Computed values

According to PET-MAD-S 1.6 (machine-learned potential), In2Ga3P4Sb (space group R3m) has an elastic modulus C44 of 32.34 GPa, a VRH Poisson's ratio of 0.271, an estimated Vickers hardness (empirical correlation) of 5.309 GPa, a polycrystalline longitudinal elastic wave velocity vl of 4.869 km/s, a shear sound speed (polycrystalline) of 2.730 km/s and a Debye characteristic temperature from elastic data of 313.2 K.

According to PBEsol, AuGe (space group P63/mmc) has an atomic volume of 19.3 Å³/atom.

According to r2SCAN+D3(BJ)-ATM, K2OsO2Br3Cl (space group Fmm2) has a ΔHf of -1.41 eV/atom.

According to r²SCAN, Pt5Li (space group P4/mmm) has a lowest Γ-point phonon frequency excluding acoustic modes (imaginary reported as negative) of 41.44 cm⁻¹.

At the PBEsol level, CaF2-type platinum dialuminide (-2.4% uniaxial strain parallel to [001]) shows a theoretical band-gap energy of 0.00 eV. As measured, unstrained PtAl2 (Fm-3m) has a band gap of 0 eV (a metal, no gap).

At the SCAN level, TaPd (space group P4/nmm) (remark: doubtful: it includes the strain energy of another functional's geometry) shows a ΔHf of -0.40 eV/atom.

According to r²SCAN, ordered Mg0.2Zn0.8Se (space group R3m) has a lowest Γ-point phonon frequency excluding acoustic modes (imaginary reported as negative) of 34.69 cm⁻¹, a lattice thermal conductivity at 300 K, averaged over x, y and z of 13.00 W/(m·K), a κL (⊥ c, 300 K) of 14.54 W/(m·K) and an average lattice thermal conductivity of the isotopically pure crystal at 300 K of 13.78 W/(m·K).

According to SevenNet-l3i5 (machine-learned potential), HfV2C3 (space group P-3m1) (remark: without LO-TO splitting) has an ω_max(Γ) of 683 cm⁻¹.

According to r²SCAN, calcium telluride (CaTe) (space group P63/mmc) (under 1.5 GPa pressure) has a unit-cell edge length a of 4.399 angstrom, a cell length c of 7.560 angstrom, a density ρ of 4.396 g/cm3, a mean nearest-neighbor separation of 3.166 angstrom and a ⟨d⟩ from the Ca site to its 6 NNs of 3.166 angstrom. In experiments on CaTe (B1, Fm-3m) at ambient pressure, the density is 4.33 g/cm³.

At the optB88-vdW level, In2ZrF6 (space group P-3m1) ((0001) in-plane biaxial strain of -3.6%, no out-of-plane cell relaxation) shows a lowest Γ-point phonon frequency excluding acoustic modes (imaginary reported as negative) of 40.75 cm⁻¹.

At the LDA level, Ag5InGe (space group P4/mmm) shows a theoretical band-gap energy of 0.00 eV.

At the LDA level, GaPS2TeSe (space group P1) shows an atomic volume of 24.1 Å³/atom.

At the HSE06+BSE level, SrGeNb2O8 (space group C2/m) shows an electron–hole binding energy of the lowest direct excitonic state of 1.180 eV, a first bright exciton energy EX of 4.676 eV and a refractive index n at 589 nm with electron-hole interaction of 1.917.

At the vdW-DF level, K2Li2TiSe4 (space group C222) (+2.25% shear strain between [100] and [001]) shows an E_strain of 0.539 meV atom⁻¹ and a σ_shear of 0.262 GPa.

According to r²SCAN, Ge2SiN4 (space group Fd-3m) (+3% biaxial strain in the (111) plane) has an E_strain of 34.37 meV atom⁻¹ and a direction-averaged in-plane stress σip (positive for tension) of 18.49 GPa.

At the BEEF-vdW level, CuAl3As2Te2 (space group P-4m2) (on the lattice of CuGa3As2Te2) (remark: without LO-TO splitting) shows an ω_max(Γ) of 356 cm⁻¹.